Computed values

The vanadium interstitial in cobalt disilicide (space group Fm-3m, #225) was studied in DFT (PBEsol) (remark: not checked against measurements), where its formation energy above that of the most favorable V site, at the Co-rich extreme where the formation energy of a native defect falls to zero equals 0.00 eV, its formation energy above that of the most favorable V site, at the Si-rich extreme where the formation energy of a native defect falls to zero equals 0.00 eV and its formation energy relative to the most stable V site, at the midpoint of the chemical potential range equals 0.00 eV.